| Crystal | Space group | System | Functional | Remark | Result |
|---|---|---|---|---|---|
| Pt_3 cluster on W(110) with a 1/2 ML (2×1) O overlayer in threefold hollows | - | - | r2SCAN+rVV10 | this method missed its lab check; reactions weren't searched for, so a lower one may exist | energy of a form that breaks surface bonds, relative to the lowest intact form -1.07 eV |
| zincblende SiGe | F-43m, #216 | P_Si–Vac_Ge pair, an ordered alloy, net spin 1 μB at charge 0 and 0 μB at charge -1 | DD-r2SCAN | the same atoms are lower as another defect | mass-weighted displacement ΔQ between the charge states (0/-1) 5.64 amu^½ Å; largest displacement of an atom between the charge states (0/-1) 0.56 Å |
| (2×1)-reconstructed Si(100) surface with each dimer atom capped by one Cl | - | surface Si atom (bonded to 3 Si, and to O of the adsorbate; 1.9 Å below the adsorbate-free surface's top heavy atom) beside reacted BuPO3H2 (bonded to the surface, from which Cl came loose), coverage 0.42 per nm² | r2SCAN on r2SCAN+rVV10 geometries | other products may be lower | Bader charge of Si (ground state) 0.74 e; Bader charge of Si (with the core hole, counting its charge) -0.30 e |
| AlSc | Pm-3m, #221 | vacancy-mediated migration of copper, on Al's site, paired with a vacancy of Al | DFT (r2SCAN) | this method missed its lab check; the whole cell distorts, so it may depend on the cell's size | activation energy of diffusion at a fixed vacancy concentration 2.70 eV |
| amorphous indium gallium oxide with an atomic In:Ga ratio of 1:5 | - | Ga atom (bonded to 5 O; 3.84 Å from the defect) at interstitial H (charge -1; as H on metal; nearest metals Ga at 1.5 Å, Ga at 2.3 Å, Ga at 2.9 Å, Ga at 3.3 Å and In at 3.4 Å) | HSE06 on r2SCAN geometries | such values missed their lab check; a learned potential made the glass; usually not the lowest form at this charge | quadrupole coupling C_Q of ⁷¹Ga 17.6 MHz |
| reaction Ni(dmap)2* → Ni(CH3N(CH3)CHCH(CH3)O)(dmap)* + H* on Ni/Si-terminated NiSi(111) precovered with 5.2 Cl per nm² | - | 1.54 nm² cell, dmap: 1-dimethylamino-2-propoxide | rev-vdW-DF2 | this method missed its lab check on clean surfaces' barriers; the layer rearranges into a higher form than its reference, and a lower one may exist; the search may have missed a lower arrangement of the layer; the clean surface was searched harder than the layer | energy of the transition state less that on the clean surface, both relative to the gas 1.03 eV |
| α-Al2O3 | R-3c, #167 | Zn_Al center, net spin 2 μB at charge +1 and 1 μB at charge 0 | r2SCAN + one-dimensional multiphonon theory with HSE06 coupling | the carrier changes its orbital on the way; a real capture probably passes through an excited state; such values missed their lab check badly, and real capture can be far faster | direct multiphonon capture cross-section at 300 K (hole capture at charge 0) 2.9e-16 cm² |
| low-cristobalite SiO2(101) carrying 4.9 single (Q³) SiOH groups per 100 Å² | - | reaction O-H* + BCl3 + NMe3 → O-BCl2* + NMe3·HCl (first ligand exchange), 1.63 nm² cell | RPBE//r2SCAN+rVV10 | not checked against measurements; other bonds change too | reaction energy (from the separated reactants to the separated products) -0.79 eV; reaction energy (from the separated reactants to the adsorbed products, before desorption) -1.25 eV; desorption energy of the gaseous product 0.46 eV |
| amorphous HfSiO4 | - | reaction Si-O + H2S → Si-SH + H-O of one molecule with one Si-O bond, at one 1.61 Å bond picked for a low transition state and for a low product, with the attacked Si bonded to 4 O, and the leaving O to 1 Si and 1 Hf at an angle of 137° to the bond | PBE0-D3(BJ) on r2SCAN+rVV10 geometries | not checked against measurements; a learned potential made the glass; other bonds change too; the search is unsure in glasses with a metal | energy of the molecule beside the bond before it reacts (relative to the free gas and the empty glass) -0.42 eV |
| fluorine-terminated bixbyite-type Y2O3(111) with a F surface density of 3.1 nm⁻² | - | reaction YI3* → Y vacancy + YI3(g) at a top Y atom (originally bonded to 3 O and 3 F), 1.94 nm² cell | ωB97M-V//r2SCAN+rVV10 | not checked against measurements; a state may be metastable | desorption energy of the etch product 8.73 eV |
| an extra Ir atom in amorphous Ta2O5 | - | charge +2, mean over cells' lowest sites | DFT (r2SCAN) | this method missed its lab check; a learned potential made the glass | distance from Ir to its nearest atom 1.96 Å |
| SiO2 on Si(001) | - | Si dangling bond (backed by three Si, a centre of the Pb family) near the interface, 0.9 Å into the Si from interface 1, total charge 0, reaction: Si• + H2 → Si-H + H | LC-ωPBE | one path at one site in one model; the same calculation in HSE06 missed its lab check | reaction energy from separated reactants to separated products 0.94 eV |
| pristine rutile SnO2(110) | - | etch step NF3(g) → 2 F (each on 1 Sn) + NF (on 1 O) (NF3 breaking its N-F bond), 1.29 nm² cell | transition-state theory on HSE06-D3(BJ)//r2SCAN+rVV10 | not checked against measurements; sensitive to the slab's thickness | log10 of the rate of crossing the barrier in s⁻¹ (from the gas at 1 Torr, per free site, 25 °C) 0.2; log10 of the rate of crossing the barrier in s⁻¹ (from the gas at 1 Torr, per free site, 250 °C) 0.9; log10 of the rate of crossing the barrier in s⁻¹ (from the gas at 1 Torr, per free site, 600 °C) 1.4; log10 of the rate constant of crossing the barrier in s⁻¹ (from the adsorbed state, 25 °C) 7.1; log10 of the rate constant of crossing the barrier in s⁻¹ (from the adsorbed state, 250 °C) 9.3; log10 of the rate constant of crossing the barrier in s⁻¹ (from the adsorbed state, 600 °C) 10.4 |
| RhO(CH2CHCH2)(ads) → RhO(ads) + CH2CHCH2(ads) on Rh(100) | - | - | rev-vdW-DF2 | this method missed its lab check | activation barrier from the adsorbed reactant 0.32 eV |
| melt-quenched amorphous InGaZnO4 (quench rate 3 K/ps) | - | O atom (bonded to 1 In and 2 Ga; 3.66 Å from the defect) at an O vacancy (charge +2; the missing O was bonded to 2 In and 2 Zn; nearest metals Zn at 2.1 Å, In at 2.2 Å, In at 2.3 Å, Zn at 2.5 Å and Ga at 2.7 Å) | DFT (r2SCAN) | such values missed their lab check; a learned potential made the glass; includes a lasting rearrangement of the glass | quadrupole coupling C_Q of ¹⁷O 5.23 MHz; field-gradient asymmetry η 0.44 |
| amorphous indium gallium zinc oxide with an atomic ratio of In:Ga:Zn = 3:1:1 | - | O atom (neighbours Zn at 1.89 Å (which has 4 O), In at 2.19 Å (6 O), In at 2.21 Å (5 O), In at 2.27 Å (5 O); 3.0 Å from the defect) at an O vacancy (charge 0; the missing O was bonded to 3 In and 1 Zn; nearest metals In at 2.0 Å, In at 2.1 Å, Zn at 2.5 Å, In at 2.7 Å and Zn at 2.9 Å), 1 eV broadening, energy scale calibrated to ZnO's measured peak | LAK with a full core hole on r2SCAN geometries | such values missed their lab check; a learned potential made the glass; it may ionize in a larger cell | onset of the O K-edge absorption (where the cross-section reaches 0.25 Mb) 531.35 eV; centroid of the O K-edge absorption (over 528 to 548 eV) 537.83 eV; peak energy of the O K-edge absorption (1st of 2 peaks) 533.7 eV; peak energy of the O K-edge absorption (2nd of 2 peaks) 538.0 eV |
| Ta2O5 in the amorphous state | - | one Ne atom, at one cell's bottleneck, in a ring of 5 Ta and 5 O atoms, centred 1.72 Å from the nearest atom of the undisturbed glass, closest contact Ne to O 2.23 Å, at the transition state | r2SCAN+rVV10 | a learned potential made the glass; the top is approximate, as no saddle converged | Bader charge of Ne -0.05 e; largest displacement of an atom of the glass 0.51 Å; strain energy of the glass 0.50 eV |
| ScF3(100) surface at its five-coordinated site | - | reaction Sc(dmae)* + 2 F* → Sc vacancy + ScF2(dmae)(g) (dmae = 2-dimethylaminoethoxide) at a top Sc atom (originally bonded to 5 F), 1.62 nm² cell | r2SCAN+rVV10 | not checked against measurements; includes a rearrangement of the surface; the vacancy's form may be peculiar to r2SCAN+rVV10 | desorption energy of the etch product 5.72 eV |
| reaction Pt(CH3)2(CO)2(g) + 1/3 H2(g) → Pt(s) + 1/3 C2H4(g) + 2 CO(g) + 4/3 CH4(g) | - | - | ωB97M-V with measured sublimation enthalpies | this method missed its lab check | reaction enthalpy at 298 K -1.10 eV |
| bare monoclinic HfO2(001) | - | Si atom (in H7NSi3; bonded to 3 H and N) of reacted trisilylamine (split into H8NSi3 (on Hf and O) and H (on Hf)), coverage 0.95 per nm² | r2SCAN on r2SCAN+rVV10 geometries | the surface is metastable, as it has a lower form; other products may be lower | Bader charge of Si (ground state) 2.71 e; Bader charge of Si (with the core hole, counting its charge) 2.04 e; adsorbate's gain of Bader electrons with the core hole (which overstates the charge transfer) 0.16 |
| zinc-blende GaAs | F-43m | Mg on Ga's site next to a vacancy of As, charge +1, spin 1/2, about C3v symmetry, nucleus: As with 4 Ga at 2.44 to 2.47 Å, 6.01 Å from the atom with the most spin, mean of 3 alike | PBEsol on HSE06 geometries | this charge is never the stable one; not fully relaxed; the isotropic part lacks core polarization; in a test radical the isotropic part was over 25% off the all-electron value | isotropic ⁷⁵As hyperfine coupling a 8.18 MHz; axial ⁷⁵As hyperfine coupling b (A∥ = a + 2b) 3.40 MHz |
| diffusion of the N vacancy along the Σ5 (210)[001] symmetric tilt grain boundary in rock-salt ZrN | - | - | DFT-PBEsol | not checked against measurements | migration barrier (along [001]) 2.06 eV; migration barrier (along [1-20]) 2.31 eV; migration barrier in the easiest direction minus the bulk's -1.56 eV; migration barrier in the easiest direction minus the bulk's, plus the segregation energy -1.43 eV |
| β-Si3N4(0001) termination carrying 6.0 NH2 + 6.0 NH per nm² | - | O atom (in C6H14O3V; bonded to C and V; accepting an H bond from N; one of 2 alike) of the adsorbed product of the step N-H* + VO(OiPr)3 → N-VO(OiPr)2* + iPrOH, coverage 0.67 per nm² | r2SCAN+rVV10 | the product may have lower forms | bond length O-C 1.42 Å; bond length O-V 1.78 Å; hydrogen-bond length from H to its acceptor (accepted from N) 2.19 Å; height above the adsorbate-free surface's top heavy atom 2.0 Å |
| 6-atom Re nucleus on a Co(0001) substrate | - | unreacted with the surface | RPBE | the same calculation in r2SCAN+rVV10 missed its lab check; a larger cell may hold a lower, longer shape | energy of the heaped or upright form less the flat-lying form 0.36 eV |
| GaP | - | Os_Ga center, net spin 0 μB at charge +1 and 1 μB at charge 0 | DD-r2SCAN | such values missed their lab check | emission width at 0 K (electron capture at charge +1) 0.15 eV; emission width at 0 K (hole capture at charge 0) 0.15 eV |
| Al3GaP4 | P-43m, #215 | Zn_i center, an ordered alloy | DD-RSH-CAM | a further charge may be stable; a lower state may be missing; the guest may have taken a host atom's site; this method missed its lab check | lowest stable charge 0.00 e |
| bare Ni(111) | - | ordered monolayer of the amine C8H19N (R-NH2 → RNH2*, R = octyl), 4.81 molecules per nm², 1 per cell | optB88-vdW on rev-vdW-DF2 geometries | not checked against measurements | reaction energy per molecule (from the uncoated surface and the gas, negative if favourable) -1.71 eV |
| Ge DB backed by three Ge atoms near the Ge(001)/GeO2 interface | - | 1.5 Å into the Ge from interface 2, total charge 0, reaction: Ge-H + H2O → Ge-OH + H2 | RPBE + transition-state theory with a kT/h prefactor | one path at one site in one model; the products have a lower arrangement; not checked against measurements | log10 of the zero-point-corrected reverse rate per second (at 125 °C) -2.5; log10 of the zero-point-corrected reverse rate per second (at 400 °C) 4.0 |
| monoclinic ZrO2 | - | Al_Zr–Hf_Zr pair, charge 0, spin 1/2, about C1 symmetry, nucleus: O with 3 Zr at 2.05 to 2.20 Å, 2.76 Å from the atom with the most spin | r2SCAN on HSE06 geometries | a lower, rearranged state exists | net spin on the atom (in its Voronoi cell) 0.051 electrons |
| MoC | P-6m2 | Ir migration by the vacancy mechanism, on C's site, paired with a vacancy of C | RPBE on r2SCAN geometries | the same calculation in r2SCAN missed its lab check; may not be converged with the cell's size; an upper bound | activation energy of diffusion at a fixed vacancy concentration 1.81 eV |
| DD process e⁻ + NbCl5(THF) → NbCl5⁻ + THF⁺ + e⁻ in the gas phase | - | thf: tetrahydrofuran | PBE0-D3(BJ)//ωB97X-D3(BJ) | not checked against measurements | thermochemical threshold energy at 0 K 6.82 eV |
| interstitial Pt in amorphous HfO2 | - | charge 0, mean over cells' lowest sites | r2SCAN+rVV10 on r2SCAN geometries | not checked against measurements; a learned potential made the glass; the glass settled further in some cells | solution energy (against bulk Pt) 1.93 eV; solution energy (against a free Pt atom) -4.18 eV |